According to DFT (r2SCAN), W3VSi8 [P2/m] has a mean distance from the V site to its 10 nearest neighbours of 2.579 Å.